Calculations on trigonal MgZnMo₂N₄ (P3̄m1) (-1.2% uniaxial strain along [0001]) with r2SCAN yield a theoretical band-gap energy of 0.92 eV. Calculations on tetragonal La₂Ni₄InSi₃ (P4̄m2) (-1.5% uniaxial strain along [100]) with CHGNet 0.3.0 (machine-learned potential) yield an average volume per atom of 17.2 Å³ per atom. Calculations on orthorhombic Sr₂Cr₂O₅ (Pmmm) (on the lattice of Sr2Ti2O5) with r2SCAN yield a density of states within about 0.2 eV of the Fermi energy of 0.572 states/eV per atom, a spin polarization P close to the Fermi level of 100 % and a largest single-site spin moment (m_max) of 2.515 μB. With HSE06, we obtain for CrAs2 (Cmc21) (remark: doubtful: it includes the strain energy of another functional's geometry) a formation energy from the elements of 0.18 eV atom⁻¹.